DFT results

Q: What does r2SCAN give for a neutral Zr vacancy (site 1 of 2) in Zr2Ti2CrN5 (R3m) (40-atom cell, from the pure elements)?
A: The defect formation enthalpy ΔH_f is 2.42 eV.

Task: estimate the PBEsol result for a film, in (001) orientation, of Nb (about 14 Å thick, with Ti for the outermost Nb).
Answer: work function Φ 4.12 eV

Q: What does r2SCAN+D3(BJ) give for a (100)-oriented Mg6AuGa surface (I4/mmm) (4.9 Å film)?
A: The theoretical E_gap is 0.00 eV.

Q: What does HSE06 give for Pb2SnSSe2 (Imm2)?
A: The E_f is -0.51 eV/atom.

Q: What does PBEsol+SOC give for the (110) surface of FePd2Au (P4/mmm) (3.9 Å film)?
A: The work function Φ is 5.11 eV.

Q: What does HSE06 give for I replacing S (next to 2 Be) in MgBe2S3 (Cc) (1 in 18)?
A: The theoretical widest DOS gap near the Fermi level E_F is 3.873 eV and the theoretical ε(lowest unoccupied) − ε(highest occupied) is 0.000 eV.

Q: What does r2SCAN give for a (311)-oriented NbMo surface (Fd-3m) (7.7 Å film)?
A: The theoretical E_gap is 0.00 eV.

Task: estimate the HSE06 result for a (001)-oriented alpha-cristobalite GeO2 surface (7.2 Å film).
Answer: theoretical E_gap 3.97 eV
When bulk GeO2 (rutile, P42/mnm) is measured, the optical gap is 5.35 eV (direct-allowed transition).

Task: estimate the MS1 result for a (110)-oriented ordered Ba0.5Sr0.5Al surface (Cmcm) (13.1 Å film) (remark: doubtful: it includes the strain energy of another functional's geometry).
Answer: surface energy 0.65 J/m^2

Q: What does r2SCAN+D3(BJ) give for a sheet of TiMoSe4 (C2/m) (1 layer)?
A: The DOS within ~0.2 eV of E_F is 0.542 states/eV per atom.

Task: estimate the r2SCAN+rVV10 result for a (010)-oriented HfNiGe surface (Pnma) (9.6 Å film).
Answer: DOS within ~0.2 eV of E_F 0.635 states/eV per atom

Q: What does BEEF-vdW give for a (001)-oriented HfFeGe surface (I4/mmm) (6.6 Å film)?
A: The work function Φ is 3.64 eV.

Task: estimate the r2SCAN+SOC result for the (11-20) surface of GeSi3C (R-3m) (5.4 Å film).
Answer: DOS within ~0.2 eV of E_F 0.273 states/eV per atom

Task: estimate the HSE06 result for Tl2InWO3F3 (R3).
Answer: E_f -1.90 eV/atom

Q: What does r2SCAN give for As replacing Sb (next to 4 Ga and 2 Sb) in ordered In0.4Ga0.6Sb (F222) (1 in 15)?
A: The substitutional energy is 0.04 eV.

Task: estimate the HSE06 result for the (010) surface of HgZnTe2 (Pna21) (8.9 Å film).
Answer: surface energy 0.15 J/m^2